Calculated properties

According to RPBE, a Si dangling bond (backed by three Si, a centre of the Pb family) near the interface of interface model 3 of SiO2 on Si(001) (0.9 Å into the Si from interface 1, total charge 0, reaction: Si-H + H2O → Si-OH + H2) (remark: one path at one site in one model; not checked against measurements) has a back-reaction barrier, Eb,rev of 1.69 eV.